crystal & space group & method & result \\
\hline
Sc$_2$Pd$_5$Pt & Pbam & r2SCAN & Sc–Pd nearest-neighbor distance 2.80 Å; Sc–Pt nearest-neighbor distance 2.80 Å; smallest palladium–palladium separation d$_{min}$ 2.81 Å; Pd–Pt nearest-neighbor distance 2.81 Å \\
LiSrAcS3 & P21/m & r2SCAN+rVV10 & Li–S nearest-neighbor distance 2.36 Å; Ac–S nearest-neighbor distance 2.94 Å; Sr–S nearest-neighbor distance 3.07 Å \\
HfPd$_3$Al$_2$ & P-3m1 & r2SCAN & Pd–Al nearest-neighbor distance 2.56 Å; Hf–Pd nearest-neighbor distance 2.74 Å \\
K6CuSi2O8 & P-1 & r2SCAN & Si–O nearest-neighbor distance 1.62 Å; Cu–O nearest-neighbor distance 1.95 Å; K–O nearest-neighbor distance 2.63 Å \\